Simulation summary

Q: What does rev-vdW-DF2 give for an interstitial F atom beneath the tetragonal WSi2(112) surface with Si termination (9.7 F/nm² adlayer (8 per cell), weakest-bound atom placed in its most stable position 2.15 to 4.3 Å beneath the surface, all others adsorbed) (remark: metastable, as a structure with a displaced host atom lies lower)?
A: The largest displacement of a host atom (in the cell, from all its F atoms together) is 0.73 Å and the strain energy of the host lattice (in the cell, from all its F atoms together) is 4.34 eV.

Q: What does binary-encounter-Bethe (BEB) theory on G0W0 levels//ωB97X-D3(BJ) give for gaseous PMe2(SMe) (name: (methanethiolato)dimethylphosphine) (remark: not checked against measurements)?
A: The total electron-impact ionization cross section at 70 eV is 17.9 Å², the total electron-impact ionization cross section at 100 eV is 16.9 Å², the total electron-impact ionization cross section at 200 eV is 12.8 Å², the total electron-impact ionization cross section at 500 eV is 7.25 Å² and the total electron-impact ionization cross section at 1000 eV is 4.33 Å².

Q: What does r²SCAN ΔSCF on r²SCAN+rVV10 geometries give for a surface Al atom (bonded to 3 O, and to Cl of the adsorbate; 0.3 Å above the adsorbate-free surface's top heavy atom; one of 3 alike) beside intact adsorbed InCl3 on bare α-Al2O3(0001) (coverage 0.73 per nm²) (remark: its lab check passed, but had no case like this)?
A: The core-level Al 2p3/2 binding-energy shift (relative to the substrate's own line) is 0.39 eV, the initial-state part of the Al 2p3/2 shift (relative to the substrate's own line) is 0.12 eV and the final-state (screening) part of the Al 2p3/2 shift (relative to the substrate's own line) is 0.27 eV.

Task: estimate the r²SCAN on HSE06 geometries result for Si on Hf's site next to interstitial O in HfO2 (space group Pca21) (charge +1, spin 1/2, about C1 symmetry, nucleus: O with 4 Hf at 2.10 to 2.27 Å, 3.47 Å from the atom with the most spin) (remark: the electron may be partly the host's own).
Answer: quadrupole coupling eQVzz/h of ¹⁷O -1.40 MHz and net spin on the atom (in its Voronoi cell) 0.038 electrons

Q: What does HSE06-D3(BJ)//r²SCAN+rVV10 with a CCSD(T) cluster correction give for the reaction CH3* + H* → CH4(g) (recombinative desorption) at two top atoms that face each other across a trough (Ge-CH3 and Ge-H) on otherwise H-covered Si(110) (1.25 nm² cell) (remark: r2SCAN+rVV10 missed its lab check on barriers; a state with two lone dangling bonds may have a lower, spin-polarized form)?
A: The activation barrier (from the start of the path) is 2.81 eV.

Q: What does HSE06-D3(BJ)//r²SCAN+rVV10 give for the etch step *Ta + *OH + HF(g) + NH3(g) → *Ta-F + H2O(g) + NH3(g) (HF turning OH into H2O, with NH3 as the proton's relay) on amorphous Ta2O5 with 4.7 OH per nm² (at a site with one Ta that starts bonded to O at 1.88, O at 1.89, O at 1.90, O at 1.91 and O at 2.05 Å, 1.27 nm² cell) (remark: not checked against measurements; a higher saddle may lie on the way; one patch of a glass that a learned potential made; the saddle covers only a later part of the step; the saddle covers only part of the step; the surface is metastable, as it has a lower form)?
A: The reverse barrier (from the adsorbed products) is 0.09 eV.

Q: What does r²SCAN+rVV10 give for a loss peak (mostly the symmetric C-H stretch of CH3 bonded to Al) in the infrared difference spectrum (after less before, reacting groups only, field normal to the surface, 20 cm-1 line width) of the step AlMe2* → AlMe* + Me* (earlier: AlMe3 monomer dissociates at its bond to Me) on clean Ru(0001) (cell area 1.0 nm²) (remark: not checked against measurements; one Me had left the Al atom beforehand, which the equation doesn't show; other bonds also changed, which the equation doesn't show; the product may have lower forms)?
A: The infrared intensity lost (per cell, as that of one line of the same height) is 4.5 km/mol.

Task: estimate the r²SCAN result for an O atom (bonded to 1 Ga and 3 Zn at 1.90 to 2.12 Å) in amorphous In-Ga-Zn oxide (In:Ga:Zn = 1:3:6) (defect-free, quenched sample 7) (remark: such values missed their lab check; a learned potential made the glass).
Answer: quadrupole coupling C_Q of ¹⁷O 1.28 MHz and field-gradient asymmetry η 0.83